4H-SiC, C monovacancy adjacent to vanadium substituting for Si, on the hexagonal site of C and the quasi-cubic site of Si, magnetic moment 1 μB at charge +2 and 2 μB at charge +1, metastable configuration at charge +1 / HISS (remark: such barriers missed their lab check, and real ones can be far lower) / Marcus barrier for valence-band hole capture by the +1 charge state: 0.00 eV
bare InAs(001)-β2(2×4), reaction Sb2(g) → Sb2* (adsorption of a growth species), surface cell area 2.96 nm² / r²SCAN+rVV10 (remark: not checked against measurements) / adsorption energy E_ads (negative if bound): -1.87 eV
La-substituted polar orthorhombic HfO2 with La on 6.25% of cation sites and 1.56% of the O sites vacant to compensate it, (111)-oriented film at +2% epitaxial strain, biaxial, one Hf30La2O63 special quasirandom structure, uniform switching in which polar layers become spacers and vice versa / r2SCAN meta-GGA (remark: not checked against measurements) / energy of the switched state referenced to the as-built state, dopants staying on the same sites: 11.3 meV per formula unit / spontaneous polarization Ps (half the switched charge along c): 37.2 μC cm⁻²
bare (110)-oriented tungsten surface, I atom (in I3Ti; bonded to Ti, and to 3 W of the surface; one of 2 alike) of reacted TiI4 (split into I3Ti (on W) and I (on W)), coverage = 0.88/nm2 / r²SCAN ΔSCF on r²SCAN+rVV10 geometries (remark: not checked against measurements; other products may be lower) / core-level I 3d5/2 binding-energy shift (relative to I bonded to Ti in gaseous titanium tetraiodide, after adding the adsorbate-free surface's work function): -0.77 eV / initial-state part of the I 3d5/2 shift (relative to I bonded to Ti in gaseous titanium tetraiodide, after adding the adsorbate-free surface's work function): 1.58 eV / final-state (screening) part of the I 3d5/2 shift (relative to I bonded to Ti in gaseous titanium tetraiodide, after adding the adsorbate-free surface's work function): -2.35 eV
a-InGaO (In:Ga = 1:2), In atom (bonded to 5 O at 2.02 to 2.22 Å), quenched structure 3, no defects / r2SCAN meta-GGA (remark: such values missed their lab check, which had only other elements; a learned potential made the glass) / ¹¹⁵In C_Q: 339 MHz / asymmetry parameter of the nuclear quadrupole interaction: 0.77
a-GaZnO (Ga:Zn = 1:1), O atom (neighbours Ga at 1.85 Å (which has 4 O), Ga at 1.86 Å (5 O), Zn at 2.00 Å (4 O); 1.65 Å from the defect) at an O vacancy (charge +2; the missing O was bonded to 2 Ga and 1 Zn; nearest metals Zn at 1.8 Å, Ga at 2.0 Å, Ga at 2.4 Å, Ga at 3.0 Å and Zn at 3.2 Å), 1 eV broadening, energies calibrated against the measured ZnO peak / r²SCAN with a full core hole (remark: such values missed their lab check; a learned potential made the glass) / onset energy of the oxygen K-edge NEXAFS spectrum at the 0.25 Mb level: 532.46 eV / E_centroid (O K-edge XAS, 528–548 eV): 538.83 eV / O K-edge XAS peak position (1st of 2 peaks): 533.9 eV / energy of the 2nd of 2 peaks in the O K-edge XANES: 539.6 eV
H3PO4-promoted hydrolytic cleavage of the Si–O bond of Si(NH2)(OH)2-OSiH3 (a cluster representing silicon oxynitride) in water, 3 extra explicit H2O, [etchant] = 1 M, associative pathway / LC-ωPBE-D3(BJ)/SMD//B3LYP-D4 (remark: this method missed its lab check; probably overstates the barrier, as another protonated group would leave first; rough, as its top isn't a saddle) / activation free energy at 25 °C (largest rise from the reactants or any earlier minimum, on or off the pathway): 57.7 kJ mol⁻¹ / decadic logarithm of the Eyring–Polanyi rate per bond in s⁻¹ at 25 °C with etchant at 1 mol dm⁻³: 2.7
interstitial O atom in the vicinity of the a-ZrO2/a-Al2O3 interface, 5.1 Å deep in the amorphous Al2O3 measured from interface #2, number of bonds: 2 to O for charge +2 e, 3 to Al for charge -2 e / HSE06 hybrid DFT (remark: one site in one model; a metastable level; the defect moves or rebonds away from this site; not converged with the cell's size; this method missed its lab check) / E(-1/-2) − EV, with EV of amorphous ZrO2: 1.64 eV / (-1/-2) charge transition level below the CBM of amorphous ZrO2: 3.42 eV / E(-1/-2) − EV, with EV of amorphous Al2O3: 1.34 eV / (-1/-2) charge transition level below the CBM of amorphous Al2O3: 4.10 eV
reaction MoH2Cp2* → MoH2(cyclo[CCHCHCHCH])(Cp)* + H* on Mo(321) precovered with 6.6 CO per nm², 1.67 nm² surface supercell / RPBE//rev-vdW-DF2 (remark: the barrier may be too low, as DFT didn't follow the whole path; DFT didn't follow the whole path) / transition-state energy relative to the gas-phase reactant: 0.15 eV
(V_O + N) near the interface of amorphous SiO2 with overlying monoclinic HfO2(001), at a depth of 1.5 Å in monoclinic HfO2 from interface 1 / r2SCAN meta-GGA (remark: one site in one model; the defect moves or rebonds away from this site; includes a wider rearrangement of the stack; the same calculation in HSE06 missed its lab check) / +3/+2 transition energy with respect to the valence-band top of monoclinic HfO2: 0.41 eV
reaction Al(CH3CH(CH2)CH3)3* → Al(CH3CH(CH2)CH3)2* + CH3CH(CH2)CH3* on Al-terminated RuAl(100) precovered with 1.9 tmm per nm², 1.61 nm² cell, tmm: trimethylenemethane / optB88-vdW//rev-vdW-DF2 (remark: the same calculation in rev-vdW-DF2 missed its lab check on clean surfaces' barriers; the clean surface was searched harder than the layer; it binds differently on the clean surface) / ETS(covered) − ETS(clean), both relative to the gas phase: 0.77 eV
a-InGaO (In:Ga = 2:1), O atom (bonded to 1 In and 2 Ga; 2.88 Å from the defect) at an O vacancy holding one H (charge +1; as H on metal; the missing O was bonded to 2 In and 2 Ga; nearest metals Ga at 1.8 Å, In at 2.2 Å, Ga at 2.3 Å, In at 2.4 Å and Ga at 3.4 Å) / r2SCAN meta-GGA (remark: such values missed their lab check; a learned potential made the glass; the structure isn't a minimum in HSE06; the sign means little, as η is near 1) / C_Q (e²qQ/h) of ¹⁷O: 5.08 MHz / asymmetry parameter of the nuclear quadrupole interaction: 0.92
cubic C (Fd-3m, #227), N_C-Mg_C pair, charge +1, spin 1, about C3v symmetry, nucleus: C with 4 C at 1.53 to 1.54 Å, 3.7 Å from the atom with the most spin, mean of 6 alike / HSE06 hybrid DFT / A(¹³C) principal value (smallest in magnitude): 1.73 MHz / A(¹³C) principal value (second largest in magnitude): 1.86 MHz / A(¹³C) principal value (largest in magnitude): 4.19 MHz / part of the ¹³C hyperfine constant a_iso due to core-electron spin polarization: -0.64 MHz
amorphous Si2N2O, reaction Si-O + CH3OH → Si-OCH3 + H-O of one molecule with one Si-O bond, at one 1.61 Å bond picked as typical, with the attacked Si bonded to 3 O and 1 N, and the leaving O to 2 Si at an angle of 114° to the bond / r²SCAN+rVV10 (remark: barely checked against measurements; a learned potential made the glass; probably about 0.2 eV too low, to judge by coupled cluster on molecules; the attacked bond doesn't fully break) / energy of the activated complex relative to the free gas and the bare glass: 3.57 eV / activation energy relative to the molecule's lowest-energy state next to the bond: 2.09 eV
β-Si3N4, H_i-V_Si pair, total magnetization (μB): 1 for q = 0, 0 for q = -1 / DD-r²SCAN (remark: from an extrapolated curve; such barriers missed their lab check, and real ones can be far lower) / classical h⁺ capture barrier (CCD curve crossing, q_initial = -1): 0.22 eV
GaN with dual cation substitution by Ca (16.7%) and Zr (16.7%) in the layered-hexagonal (h-BN-type) phase, layers held planar, on a wurtzite-phase (0001) template at -2% epitaxial strain, single quasirandom Ga32Ca8Zr8N48 supercell / r2SCAN meta-GGA (remark: not checked against measurements) / a: 3.296 Å / c-axis length: 5.520 Å